formula & symmetry & functional & result \\
\hline
AsS$_2$ & No. 4 & an optimally tuned hybrid (PBE-based, with a spin-orbit correction) & theoretical lowest direct band gap minus fundamental band gap from the optimally tuned hybrid 0.00 eV \\
Y3Ga5O12 & Ia-3d & an optimally tuned hybrid (PBE-based, with a spin-orbit correction) & theoretical lowest direct band gap minus fundamental band gap from the optimally tuned hybrid 0.00 eV \\
ZnAl$_2$SnP$_4$ & No. 121 & an optimally tuned hybrid (PBE-based, with a spin-orbit correction) & theoretical lowest direct band gap minus fundamental band gap from the optimally tuned hybrid 0.27 eV \\
beta-Si3N4 & P63/m & an optimally tuned hybrid (PBE-based) & theoretical lowest direct band gap minus fundamental band gap from the optimally tuned hybrid 0.24 eV; tuned fraction of short-range exact exchange 30.9 %; spread of the WF selected for tuning 1.21 Å² \\
Ga2Te5 & I4/m & an optimally tuned hybrid (PBE-based, with a spin-orbit correction) & theoretical lowest direct band gap minus fundamental band gap from the optimally tuned hybrid 0.03 eV \\
stannite Cu$_2$BeSnS$_4$ & - & an optimally tuned hybrid (PBE-based, with a spin-orbit correction) & theoretical lowest direct band gap minus fundamental band gap from the optimally tuned hybrid 0.00 eV \\
KIn$_5$S$_8$ & No. 8 & an optimally tuned hybrid (PBE-based, with a spin-orbit correction) & theoretical lowest direct band gap minus fundamental band gap from the optimally tuned hybrid 0.12 eV \\
BaTa2O6 & P-31m & an optimally tuned hybrid (PBE-based, with a spin-orbit correction) & theoretical lowest direct band gap minus fundamental band gap from the optimally tuned hybrid 0.18 eV \\
Al$_2$SiS & No. 122 & an optimally tuned hybrid (PBE-based) & theoretical lowest direct band gap minus fundamental band gap from the optimally tuned hybrid 0.40 eV; tuned fraction of short-range exact exchange 23.4 %; spread of the WF selected for tuning 8.14 Å² \\
Ga2Te3 & Cc & an optimally tuned hybrid (PBE-based, with a spin-orbit correction) & theoretical lowest direct band gap minus fundamental band gap from the optimally tuned hybrid 0.21 eV \\
ZnGeAsP & No. 24 & an optimally tuned hybrid (PBE-based, with a spin-orbit correction) & theoretical lowest direct band gap minus fundamental band gap from the optimally tuned hybrid 0.04 eV \\
Ag$_2$MgGeO$_4$ & No. 82 & an optimally tuned hybrid (PBE-based, with a spin-orbit correction) & theoretical lowest direct band gap minus fundamental band gap from the optimally tuned hybrid 0.22 eV \\
Ag$_2$SnTeS$_2$ & No. 36 & an optimally tuned hybrid (PBE-based, with a spin-orbit correction) & theoretical lowest direct band gap minus fundamental band gap from the optimally tuned hybrid 0.00 eV \\
high-temperature clinoenstatite (MgSiO3) & C2/c & an optimally tuned hybrid (PBE-based) & theoretical lowest direct band gap minus fundamental band gap from the optimally tuned hybrid 0.15 eV; tuned fraction of short-range exact exchange 37.4 %; spread of the WF selected for tuning 0.83 Å² \\
CaZrGeO5 & P-1 & an optimally tuned hybrid (PBE-based, with a spin-orbit correction) & theoretical lowest direct band gap minus fundamental band gap from the optimally tuned hybrid 0.00 eV \\
half-Heusler HfPtSn & - & an optimally tuned hybrid (PBE-based, with a spin-orbit correction) & theoretical lowest direct band gap minus fundamental band gap from the optimally tuned hybrid 1.24 eV \\